{"compound": "W2Mo3", "space_group": "C2/m", "method": "PBEsol", "V/N [A^3/atom]": 15}
{"compound": "HfSe2I2", "space_group": "P-1", "method": "HSE06+D3", "cell length a [Å]": 7.259, "lattice constant b [Å]": 7.289, "c lattice constant [Å]": 7.956, "density ρ [g/cm³]": 5.997, "average nearest-neighbor distance ⟨dNN⟩ [Å]": 2.637}